Formula & Space group & System & Functional & Remark & Result \\
\hline
Al3P2As & P2_1 & Sn incorporated on the P sublattice (site 2 of 2), 1-in-16 replacement & PBEsol & doubtful & substitution energy 2.7 eV \\
ScAlN2 & Pm & neutral Al vacancy (site 4 of 4), 32 atoms/cell & WC & - & computed widest gap near the Fermi level 1.571 eV; computed gap between filled and empty levels 0.000 eV \\
Hf3Zr3CN5 & Pmm2 & neutral N vacancy (site 5 of 5), 24 atoms/cell & PBEsol & - & density of states within about 0.4 eV of the Fermi level 0.285 states/eV per atom \\
NbS & P-3m1 & F substituting for S, 1 in 18 & r2SCAN+rVV10 & - & density of states within about 0.4 eV of the Fermi level 0.577 states/eV per atom \\
Ru2CuAl3 (100) & P4/nmm & d_slab = 6.3 Å & v2-sregTM & - & computed band gap 0.0 eV \\
Sn3Ge4Te7 & Cm & Pb incorporated on the Sn sublattice (site 3 of 3), 1-in-12 replacement & PBEsol & doubtful: the cells may differ in a second way, such as a distortion that only some of them made, so their differences needn't come from the stated change & computed widest gap near the Fermi level 0.292 eV; computed gap between filled and empty levels 0.292 eV \\
Mo6Ag & Fmmm & (010) surface, 8.8 Å film & PET-OMat-S (machine-learned potential) & - & surface energy 2.3 J/m2 \\
MnFe5Sn2 & Amm2 & - & PET-OMat-S (machine-learned potential) & - & transverse speed of sound in a polycrystal 2.675 km/s; elastic Debye temperature 367.1 K \\
IrPdGe2 (010) & Pmn2_1 & d_slab = 11.1 Å & PBEsol & - & computed band gap 0.0 eV \\
Lu2ZrO5 & - & (001) slab, slab thickness of about 11 Å, surface indexed in the ordered cell & HSE12s+SOC & - & computed band gap 4.7 eV \\
Mg4AgCu & I422 & - & PBEsol & - & density of states within about 0.2 eV of the Fermi level 0.336 states/eV per atom \\
Pd3AgTe & P2_1/m & - & r2SCAN+SOC & - & density of states within about 0.2 eV of the Fermi level 0.357 states/eV per atom \\
Cu3AuAg2In4Sn2 & Fmm2 & - & r2SCAN+SOC & doubtful: it includes the strain energy of another functional's geometry & energy of formation 0.0 eV/atom \\
Na3HoCl6 & P21/c & (010) surface, 3.6 Å film & HSE06 & - & electron affinity 3.7 eV \\
Ta4NbGe3 & I4/mcm & - & r2SCAN & - & density of states within about 0.4 eV of the Fermi level 0.480 states/eV per atom \\
MnCo4Ga3 & Pmmm & neutral Ga on the Mn site, 32 atoms/cell & r2SCAN & doubtful & mean outward shift of the defect site's first shell of neighbours -0.015 Å; largest shift of a host atom 0.044 Å \\
Rb2YScS4 (11-20) & P-3m1 & d_slab = 7.8 Å & HSE06 & - & electron affinity 1.7 eV \\
NaAg2Cl3 (100) & I4/mmm & d_slab = 3.9 Å & AM05 & - & electron affinity 3.1 eV \\
Ba2La4Sb3O2 (101) & I4/mmm & d_slab = 4.8 Å & HSE06 & - & density of states within about 0.2 eV of the Fermi level 0.888 states/eV per atom \\
La3ZnO6 & Cmc21 & Ga substituting for Zn, 1 in 4 & r2SCAN & - & lattice constant a 9.442 Å; lattice constant b 11.81 Å; lattice constant c 5.682 Å; mean distance from the doped site to its 4 nearest neighbours 1.866 Å; change in volume per atom -0.050 % \\
calcium metavanadate & C2/m & In incorporated on the vanadium sublattice, 1-in-6 replacement & LC-ωPBE & doubtful & computed widest gap near the Fermi level 7.898 eV \\
YGeBi (001) & Cmcm & d_slab = 6.2 Å & r2SCAN+rVV10+SOC & doubtful & density of states within about 0.2 eV of the Fermi level 0.618 states/eV per atom \\
MgSbSe2I (100) & C2/m & d_slab = 19.8 Å & rSCAN & - & ionization energy 5.7 eV \\
YNb2B6 & - & (10-10) film, about 14 Å thick ({11-20} on the underlying hexagonal axes) & r2SCAN & - & work function 5.0 eV \\